Simulation summary

r2SCAN+rVV10 gives GaK₆Na₃P₄ in P6₃/mmc a K 3p electron count per atom (filled states) of 6.0, a K 3p-band center vs. VBM (occupied states) of -14.65 eV, a Ga 4s electron count per atom (filled states) of 1.1, a Ga 4s-band center vs. VBM (occupied states) of -6.78 eV, a Ga 4p electron count per atom (filled states) of 2.2 and a P 3p electron count per atom (filled states) of 4.6.